* CHC adlayer on the Ni/Si-terminated NiSi(111) surface, 1.16 nm² cell: RPBE//rev-vdW-DF2 (remark: not checked against measurements; the surface itself rearranges; lies above a mixture of thinner and denser layers in rev-vdW-DF2) ΔEf per adsorbate at 7.8 nm^-2 vs. CH₄(g) and H₂(g), mean 4.14 eV
* OH adlayer on Si-terminated NbSi₂(101̄2), 1.53 nm² cell: r2SCAN+rVV10//rev-vdW-DF2 (remark: not checked against measurements; the surface itself rearranges; at best metastable in rev-vdW-DF2; may be far too high, as forms that rebuild the surface were set aside) ΔEf per adsorbate at 19.6 nm^-2 vs. H₂O(g) and H₂(g), mean -0.96 eV
* an adlayer of atomic H on Si-terminated ZrSi2(021) (axes c < a < b), 0.92 nm² cell: optB88-vdW//rev-vdW-DF2 (remark: not checked against measurements; at best metastable in rev-vdW-DF2) adsorbate formation energy averaged over the layer, 21.8 nm⁻², with the chemical potential set by H₂(g) -0.08 eV
* surface-bound CH₃O on the (101̄5) facet of ruthenium, 1.35 nm² cell: optB88-vdW//rev-vdW-DF2 integral formation energy per adsorbate at 0.7 nm⁻² coverage, vs. CH₄(g), H₂O(g) and H₂(g) -0.11 eV, integral formation energy per adsorbate at 3.0 nm⁻² coverage, vs. CH₄(g), H₂O(g) and H₂(g) -0.11 eV, integral formation energy per adsorbate at 4.4 nm⁻² coverage, vs. CH₄(g), H₂O(g) and H₂(g) 0.04 eV, integral formation energy per adsorbate at 5.9 nm⁻² coverage, vs. CH₄(g), H₂O(g) and H₂(g) 0.12 eV, integral formation energy per adsorbate at 6.6 nm⁻² coverage, vs. CH₄(g), H₂O(g) and H₂(g) 0.19 eV, integral formation energy per adsorbate at 8.9 nm⁻² coverage, vs. CH₄(g), H₂O(g) and H₂(g) 0.38 eV
* layer of N adatoms on the (111) surface of Cu, 0.9 nm² cell: rev-vdW-DF2 adsorbate formation energy averaged over the layer, 1.1 nm⁻², with the chemical potential set by N₂(g) 1.29 eV
* an adlayer of atomic Cl on Ni(111), 0.85 nm² cell: r2SCAN+rVV10//rev-vdW-DF2 (remark: not checked against measurements) adsorbate formation energy averaged over the layer, 1.2 nm⁻², with the chemical potential set by Cl₂(g) -2.65 eV, adsorbate formation energy averaged over the layer, 3.5 nm⁻², with the chemical potential set by Cl₂(g) -2.67 eV, adsorbate formation energy averaged over the layer, 4.7 nm⁻², with the chemical potential set by Cl₂(g) -2.69 eV, adsorbate formation energy averaged over the layer, 5.9 nm⁻², with the chemical potential set by Cl₂(g) -2.58 eV, adsorbate formation energy averaged over the layer, 7.1 nm⁻², with the chemical potential set by Cl₂(g) -2.47 eV, adsorbate formation energy averaged over the layer, 8.3 nm⁻², with the chemical potential set by Cl₂(g) -2.39 eV
* an adlayer of NH2 on Al-terminated γ-TiAl(110), 1.37 nm² cell: RPBE//rev-vdW-DF2 (remark: not checked against measurements; the surface itself rearranges; at best metastable in rev-vdW-DF2) ΔEf per adsorbate at 13.1 nm^-2 vs. NH₃(g) and H₂(g), mean -0.02 eV, ΔEf per adsorbate at 16.1 nm^-2 vs. NH₃(g) and H₂(g), mean 0.25 eV
* adlayer of Cp on Mo/N-terminated β-Mo2N(001), 1.08 nm² cell: rev-vdW-DF2 (remark: not checked against measurements) ΔEf per adsorbate at 0.9 nm^-2 vs. CH₄(g) and H₂(g), mean 3.85 eV, ΔEf per adsorbate at 1.9 nm^-2 vs. CH₄(g) and H₂(g), mean 3.85 eV, ΔEf per adsorbate at 2.8 nm^-2 vs. CH₄(g) and H₂(g), mean 4.09 eV, ΔEf per adsorbate at 3.7 nm^-2 vs. CH₄(g) and H₂(g), mean 4.30 eV, ΔEf per adsorbate at 4.6 nm^-2 vs. CH₄(g) and H₂(g), mean 4.86 eV
* layer of H adatoms on the (211) surface of Ir, 1.09 nm² cell: rev-vdW-DF2 adsorbate formation energy averaged over the layer, 16.4 nm⁻², with the chemical potential set by H₂(g) -0.51 eV, adsorbate formation energy averaged over the layer, 20.1 nm⁻², with the chemical potential set by H₂(g) -0.48 eV, adsorbate formation energy averaged over the layer, 21.9 nm⁻², with the chemical potential set by H₂(g) -0.47 eV, adsorbate formation energy averaged over the layer, 23.8 nm⁻², with the chemical potential set by H₂(g) -0.44 eV
* surface-bound SiF on the (110) facet of molybdenum, 1.12 nm² cell: rev-vdW-DF2 (remark: lies above a mixture of thinner and denser layers in rev-vdW-DF2) integral formation energy per adsorbate at 5.3 nm⁻² coverage, vs. HF(g), SiH₄(g) and H₂(g) -2.61 eV
* CoAl(110) (Al/Co termination) with an N,N'-dimethylacetamidinate adlayer, 1.6 nm² cell, Me-amd: N,N'-dimethylacetamidinate: optB88-vdW//rev-vdW-DF2 (remark: not checked against measurements; at best metastable in rev-vdW-DF2; a forced packing, past saturation; the program warned about an electronic state) integral formation energy per adsorbate at 5.0 nm⁻² coverage, vs. CH₄(g), NH₃(g) and H₂(g) 4.50 eV
* an adlayer of CH3O on Co/Si-terminated CoSi(100), 1.17 nm² cell: r2SCAN+rVV10//rev-vdW-DF2 (remark: not checked against measurements; the surface itself rearranges; at best metastable in rev-vdW-DF2; the energy of spin polarization is rev-vdW-DF2's; may be far too high, as forms that rebuild the surface were set aside; the slab's lower magnetic state isn't used) integral formation energy per adsorbate at 12.8 nm⁻² coverage, vs. CH₄(g), H₂O(g) and H₂(g) 1.41 eV
* SiH adlayer on Si-terminated CoSi₂(111), 1.12 nm² cell: r2SCAN+rVV10//rev-vdW-DF2 (remark: not checked against measurements) ΔEf per adsorbate at 10.8 nm^-2 vs. SiH₄(g) and H₂(g), mean -0.56 eV, ΔEf per adsorbate at 13.5 nm^-2 vs. SiH₄(g) and H₂(g), mean -0.26 eV
* an adlayer of SiH on Si-terminated PtSi(011) (axes b < a < c), 1.58 nm² cell: r2SCAN+rVV10//rev-vdW-DF2 (remark: not checked against measurements; the surface itself rearranges; a forced packing, past saturation) ΔEf per adsorbate at 12.7 nm^-2 vs. SiH₄(g) and H₂(g), mean -0.04 eV
* an adlayer of OH on Si-terminated MnP-type RhSi(011) (axes b < a < c), 1.58 nm² cell: optB88-vdW//rev-vdW-DF2 (remark: not checked against measurements) ΔEf per adsorbate at 0.6 nm^-2 vs. H₂O(g) and H₂(g), mean -1.30 eV, ΔEf per adsorbate at 2.5 nm^-2 vs. H₂O(g) and H₂(g), mean -1.32 eV, ΔEf per adsorbate at 5.1 nm^-2 vs. H₂O(g) and H₂(g), mean -1.33 eV
* an adlayer of atomic N on Si-terminated hexagonal MoSi2(10-11), 1.07 nm² cell: optB88-vdW//rev-vdW-DF2 (remark: not checked against measurements) adsorbate formation energy averaged over the layer, 0.9 nm⁻², with the chemical potential set by N₂(g) -0.56 eV